Computed values

| crystal | system | method | remark | result |
|---|---|---|---|---|
| amorphous In-Ga-Zn-O (In:Ga:Zn = 1:1:4) | Zn atom (neighbours O at 1.93, 1.98 and 2.02 Å; nearest metal Zn at 2.93 Å; 1.89 Å from the defect) with the most spin in its sphere at an O vacancy (charge +1; the missing O was bonded to 4 Zn; nearest metals Zn at 1.9 Å, Zn at 1.9 Å, Zn at 2.7 Å, Zn at 2.7 Å and Zn at 3.4 Å) | LAK on r2SCAN geometries | a learned potential made the glass; it may ionize in a larger cell; this form is never the stable one in HSE06 | Ns↑ − Ns↓ in the atom's PAW sphere 0.090 electrons; p contribution to the atom's net spin in its projector augmented-wave (PAW) sphere 0.069 electrons; nd↑ − nd↓ in the atom's PAW sphere -0.008 electrons |
| Cu at the Σ11 (113)[11̄0] symmetric tilt grain boundary of fcc Ir | solute on the Ir site 1.3 Å away from the interface plane, boundary area of 0.86 nm² per solute atom | r2SCAN | this method missed its lab check | segregation energy ΔE_seg from a bulk Ir substitutional site (negative if bound) -0.23 eV |